DFT results

Formula, Symmetry, Theory, Calculated smallest direct gap [eV]
Pb4CdSe2Te3, "I4mm, tetragonal", LC-ωPBE+SOC, 2.840